First-principles data

When a hydrogen interstitial defect next to a fluorine interstitial defect (Hᵢ–Fᵢ) in monoclinic HfO₂ (total magnetization (μB): 1 for q = -1, 0 for q = -2, metastable minimum for q = -2) is calculated with HSE06 hybrid DFT (remark: one charge is never the lowest (negative U); the pair isn't bound at some charges; one charge would lose its carrier to a band; such values missed their lab check), the reorganisation energy λ for q = -1, starting at the q = -2 equilibrium geometry is 0.74 eV, the Huang-Rhys parameter for charge state -1, from the relaxed geometry of charge state -2 is 20, the ħΩ (charge -1, -1/-2 configuration coordinate) is 28 meV, the reorganisation energy λ for q = -2, starting at the q = -1 equilibrium geometry is 0.54 eV, the Huang-Rhys parameter for charge state -2, from the relaxed geometry of charge state -1 is 13 and the ħΩ (charge -2, -1/-2 configuration coordinate) is 26 meV.